First-principles data

Q: What does AM05 give for Pb4MgS5 in #166 (at 1 GPa)?
A: The atomic volume is 24 Å3/atom.

Task: estimate the r²SCAN result for half-Heusler MgPtSb in #216.
Answer: atomic volume 21 Å3/atom